{"compound": "otherwise H-covered Si(001)-2×1", "system": "band of the Ge-H stretch of GeH bonded to Ge and two Si (one mode per cell) at the reacting site after the step SbH3(g) → SbH2* + H* (at the two atoms of one dimer (bare Ge and bare Ge)), 2.4 nm² cell", "method": "r2SCAN+rVV10", "remark": "not checked against measurements; this method's intensities are noisy on Si and Ge, and weak ones by twofold or more; the product may have lower forms", "infrared intensity per cell for polarization perpendicular to the surface [km/mol]": 21}
{"compound": "amorphous SiO2 with 4.1 OH per nm²", "system": "band of the rock of CH3 bonded to Si (mixed with the antisymmetric Si-C stretch of CH3 bonded to Si; the 3rd highest in wavenumber of 3 such; one mode per cell) at the reacting site before the step O-H* + O-SiMe2(NMe2)* → (O)2SiMe2* + HNMe2 (earlier: SiMe2(NMe2)2 binds at O-H and loses NMe2 as HNMe2), 1.5 nm² cell", "method": "PBEsol", "remark": "not checked against measurements; one small patch, and a learned potential made the glass", "infrared intensity per cell for polarization perpendicular to the surface [km/mol]": 0.3}